We ran r2SCAN, from the Fermi surface on Ba4SrBi3O12 in Im-3m and found that its mean plasma frequency is 1.83 eV.